## the reaction NH3* → NH2* + H* on Mo(110) precovered with 1.7 acac per nm², 1.75 nm² cell, acac: acetylacetonate
r2SCAN+rVV10//rev-vdW-DF2 results
remark: the same calculation in rev-vdW-DF2 missed its lab check on clean surfaces' barriers; the search may have missed a lower arrangement of the layer; the clean surface's cell may differ in width
ETS(covered) − ETS(clean), both relative to the gas phase: 0.08 eV

## the reaction SiCl2* → SiCl* + Cl* on Si-terminated Mo3Si(110) precovered with 14.8 F per nm², 1.35 nm² cell
harmonic transition-state theory on r2SCAN+rVV10//rev-vdW-DF2 results
remark: the same calculation in rev-vdW-DF2 missed its lab check on clean surfaces' barriers; the surface itself rearranges; the layer rearranges into a lower form than its reference; the layer has a lower arrangement that the search missed; the barrier may be too high, as the path starts above the reactants' lowest state; counts from the reactant's rearranged layer; the top may be too high, as its layer is in a higher form than the reactant's; may include a further rebuilding of the surface; only an estimate, as no saddle converged
log10 kf(200 °C) in s⁻¹: 0.1
log10 kf(300 °C) in s⁻¹: 2.1
log10 kf(400 °C) in s⁻¹: 3.5